| Crystal | Space group | Theory | Result |
|---|---|---|---|
| YMgCo | C2/m, #12 | r²SCAN | field gradient Vzz (Y) -3.25 ×10²¹ V/m²; field gradient's asymmetry (Y) 0.50; field gradient Vzz (Mg) -1.47 ×10²¹ V/m²; field gradient's asymmetry (Mg) 0.14; quadrupole coupling size (Mg) 7.06 MHz; highest NQR line (Mg) 2.11 MHz |
| Sr2FeAlO6 | P4/mmm, #123 | r²SCAN+U | field gradient Vzz (Al) 1.81 ×10²¹ V/m²; field gradient's asymmetry (Al) 0.00; quadrupole coupling size (Al) 6.42 MHz; highest NQR line (Al) 1.92 MHz |
| Ta4CoNi | P4/mcc, #124 | r²SCAN | field gradient Vzz (Ta) 9.49 ×10²¹ V/m²; field gradient's asymmetry (Ta) 0.73; quadrupole coupling size (Ta) 727 MHz; highest NQR line (Ta) 147 MHz; field gradient Vzz (Co) 0.81 ×10²¹ V/m²; field gradient's asymmetry (Co) 0.00 |
| Ti5CN4 | Immm, #71 | r²SCAN | field gradient Vzz (C) 0.26 ×10²¹ V/m²; field gradient's asymmetry (C) 0.25 |
| Sr2BiAlO6 | I4/m, #87 | r²SCAN | field gradient Vzz (Sr) -4.45 ×10²¹ V/m²; field gradient's asymmetry (Sr) 0.00; quadrupole coupling size (Sr) 32.8 MHz; highest NQR line (Sr) 5.47 MHz; field gradient Vzz (Bi) 1.94 ×10²¹ V/m²; field gradient's asymmetry (Bi) 0.00 |
| Ag(HF2)2 | Fddd, #70 | r²SCAN+rVV10 | field gradient Vzz (Ag) -16.5 ×10²¹ V/m²; field gradient's asymmetry (Ag) 0.27; field gradient Vzz (H) 1.10 ×10²¹ V/m²; field gradient's asymmetry (H) 0.12; quadrupole coupling size (H) 0.076 MHz; highest NQR line (H) 0.059 MHz |
| BaMgNiF7 | P21/c, #14 | r²SCAN+U | field gradient Vzz (Ba) -6.83 ×10²¹ V/m²; field gradient's asymmetry (Ba) 0.83; quadrupole coupling size (Ba) 39.0 MHz; highest NQR line (Ba) 21.6 MHz; field gradient Vzz (Mg) -0.76 ×10²¹ V/m²; field gradient's asymmetry (Mg) 0.72 |
| Rb6CdBr8 | Fm-3m | r²SCAN+rVV10 | field gradient Vzz (Rb) 3.01 ×10²¹ V/m²; field gradient's asymmetry (Rb) 0.65; quadrupole coupling size (Rb) 9.73 MHz; highest NQR line (Rb) 5.19 MHz; field gradient Vzz (Cd) 0.00 ×10²¹ V/m² |
| LiBeSb | P63mc, #186 | r²SCAN | field gradient Vzz (Li) 0.024 ×10²¹ V/m²; field gradient's asymmetry (Li) 0.00; quadrupole coupling size (Li) 0.023 MHz; highest NQR line (Li) 0.012 MHz; field gradient Vzz (Be) 0.10 ×10²¹ V/m²; field gradient's asymmetry (Be) 0.00 |
| Zr2Fe3Ru | P63/mmc, #194 | r²SCAN | field gradient Vzz (Ru) -5.71 ×10²¹ V/m²; field gradient's asymmetry (Ru) 0.00; quadrupole coupling size (Ru) 63.5 MHz; highest NQR line (Ru) 19.1 MHz |
| Ca2FeRhO6 | P-1, #2 | r²SCAN+U | field gradient Vzz (Rh) 2.95 ×10²¹ V/m²; field gradient's asymmetry (Rh) 0.67 |
| Tl2SnBr6 | I4/m, #87 | r²SCAN+rVV10 | field gradient Vzz (Tl) -4.04 ×10²¹ V/m²; field gradient's asymmetry (Tl) 0.00; field gradient Vzz (Sn) 1.96 ×10²¹ V/m²; field gradient's asymmetry (Sn) 0.00 |